Simulation summary

Compound & Symmetry & System & Functional & Remark & Result \\
\hline
SiGa & #216 & - & r²SCAN & doubtful & avg. NN distance rNN 2.424 angstrom; d_min(Ga–any atom) 2.424 angstrom \\
Ca3SbPO8 & R3m & on the lattice of Ca3AsPO8 & PBEsol & - & avg. NN distance rNN 1.825 angstrom; mean bond length between the Sb site and its 4 nearest neighbours 1.836 angstrom \\